{"compound": "amorphous InGaZnO₄", "system": "O atom (bonded to 1 In, 1 Ga and 2 Zn; 3.36 Å from the defect) at an O vacancy (charge 0; the missing O was bonded to 2 Ga and 1 Zn; nearest metals Ga at 2.3 Å, Zn at 2.7 Å, Ga at 3.1 Å, Ga at 3.2 Å and Zn at 3.5 Å)", "method": "r²SCAN", "remark": "not checked against measurements; a learned potential made the glass; includes a lasting rearrangement of the glass; with the core hole its sign may differ", "O 1s binding energy shift in the initial-state approximation, relative to the O mean in the pristine film [eV]": 0.22, "O 1s binding energy shift without final-state effects, relative to the same atom in the absence of the defect [eV]": 0.18}